Simulation summary

Task: estimate the MGGAC result for ScFeO3 (P4mm) (remark: doubtful).
Answer: harmonic mean of the directional hole effective masses 2.956 m₀